Computed values

Formula	Symmetry	Case	Functional	Remark	Result
tetragonal SrTiO3	I4/mcm	Na on Sr's site next to Na on Sr's site, charge -1, spin 1/2, about C1 symmetry, nucleus: Na with 11 O at 2.60 to 2.97 Å, part of the defect, 6.19 Å from the atom with the most spin	PBEsol on HSE06 geometries	this charge is never the stable one; some of the distortion may be the host's own	e²qQ/h for ²³Na 0.41 MHz; site spin magnetisation (Voronoi-cell integration) 0.000 electrons
wurtzite ZnO	P63mc	Na on Zn's site next to Na on Zn's site, charge -1, spin 1/2, about Cs symmetry, nucleus: Na with 4 O at 2.15 to 2.25 Å, part of the defect, 2.25 Å from the atom with the most spin	HSE06 hybrid DFT	-	e²qQ/h for ²³Na 4.34 MHz; asymmetry parameter of the electric-field-gradient (EFG) tensor 0.57; site spin magnetisation (Voronoi-cell integration) 0.005 electrons; net s-electron spin within the atom's projector augmented-wave sphere -0.001 electrons; integrated p spin density inside the atomic PAW sphere 0.001 electrons